Computed values

With rev-vdW-DF2//r²SCAN+rVV10, we obtain for the etch step (*O)SnF3 + H2O(g) → *OH + SnF3(OH)(g) (H2O breaking the last Sn-O back bond; once the site has reacted with 2 HF; Sn in place of the reacting Si atom; the site also has a dative bond to *OH) on (101)-oriented α-cristobalite SiO2 with 4.9 single surface silanol groups per square nanometer (lateral cell size: 1.63 nm²) (remark: not checked against measurements; other bonds change too) a reaction energy from separated reactants to separated products of 1.13 eV and a ΔE_rxn from isolated reactants to adsorbed products (before desorption) of -0.42 eV.

With r²SCAN+rVV10//rev-vdW-DF2, we obtain for the reaction HCOOH* → HCOO* + H* on Ru(0001) precovered with 1.3 COD per nm² (1.59 nm² cell, cod: 1,5-cyclooctadiene) (remark: not checked against measurements) a surface reaction energy ΔE, each adsorbate in its own cell of -1.34 eV.

Calculations on Pt(MeCp)Me3 adsorbed on amorphous HfO2 with 6.7 F per nm² (molecularly adsorbed at 0.84 per nm²) with RPBE-D3//r²SCAN+rVV10 (remark: not checked against measurements; one small patch, and a learned potential made the glass; the surface is metastable, as it has a lower form) yield an E_slab+ads − E_slab − E_ads,free of -1.04 eV.